Calculations on BH2F(ads) on Ru(0001) with detailed balance with unit sticking on RPBE//rev-vdW-DF2 (remark: the same calculation in rev-vdW-DF2 missed its lab check on binding energies; a bond is so stretched that an adsorbate may be little more than its pieces) yield a log10(k_des/s⁻¹) at 200 °C of -1.5, a log10(k_des/s⁻¹) at 300 °C of 1.5 and a log10(k_des/s⁻¹) at 400 °C of 3.6.
Calculations on a Zn atom (bonded to 5 O; to 6 O without the defect; 2.10 Å from the defect) at an O vacancy holding two H (charge +2; as one H on metal and a hydroxyl; the missing O was bonded to 1 Ga and 3 Zn; nearest metals Ga at 1.7 Å, Zn at 2.1 Å, Zn at 2.2 Å, Zn at 2.7 Å and Ga at 3.0 Å) in amorphous phase of In-Ga-Zn-O with 1:3:2 cation stoichiometry with DFT (r2SCAN) (remark: such values missed their lab check; a learned potential made the glass; includes a lasting rearrangement of the glass) yield a C_Q (e²qQ/h) of ⁶⁷Zn of 18.0 MHz and an electric field gradient asymmetry parameter of 0.71.